At the WC level, the (0001) surface of In2Te in P-3m1 (16.6 Å thick film) (remark: doubtful: it includes the strain energy of another functional's geometry) shows a surface energy γ of 0.4 J/m2.

At the DFT-HSE06 level, TiPd2 in I4/mmm shows an electronic density of states near the Fermi level (within about 0.4 eV) of 0.436 states/eV per atom.